Zn₃MgSe₂Te₂ (space group #65) (keeping the MgCd₃Se₂Te₂ lattice) was studied in HSE, where its calculated band gap equals 0.0 eV. Within GGA-PBEsol, MnAgNaH₆ (space group #216) is found to have a V/N of 9 Å3/atom. Au4Ag2In3 (space group C2/m) was studied in HSE, where its V/N equals 20 Å3/atom. Within r2SCAN-L, Ni₆PdPt₂Fe₃ (space group #25) (remark: doubtful: it includes the strain energy of another functional's geometry) is found to have a heat of formation of -0.1 eV per atom.